Q: What does r²SCAN give for a neutral Ca vacancy in CaSn2Te3 (P4/mmm)?
A: The change in net magnetic moment per vacancy is 0.00 μ_B.

Q: What does HSE06 give for a neutral O vacancy in BaZnO2 (P3121)?
A: The change in net magnetic moment per vacancy is 0.00 μ_B.

Q: What does r2SCAN+rVV10 give for a neutral Mg vacancy in Mg3Se2S (I-4m2)?
A: The change in net magnetic moment per vacancy is 2 μ_B.

Task: estimate the LDA result for a neutral vacancy on the C sublattice (V_C) in HfNb2C2 (R-3m, no. 166).
Answer: change in net magnetic moment per vacancy 0.00 μ_B

Task: estimate the r²SCAN result for a neutral vacancy on the Rh sublattice (V_Rh) in Hf2Ta4Rh5Ir2Sb7 (P1, no. 1).
Answer: change in net magnetic moment per vacancy 1 μ_B

Task: estimate the r²SCAN result for a neutral vacancy on the Ga sublattice (V_Ga) in MAX-phase Ti2GaN.
Answer: change in net magnetic moment per vacancy 0.88 μ_B

Q: What does r2SCAN+rVV10 give for a neutral vacancy on the Ag sublattice (V_Ag) in Cs2Rb11Ag2P5 (P63/mmc, no. 194)?
A: The change in net magnetic moment per vacancy is 1 μ_B.

Task: estimate the r2SCAN+rVV10 result for a neutral Ge vacancy in RuGe20Te2 (P-3m1).
Answer: change in net magnetic moment per vacancy 0.00 μ_B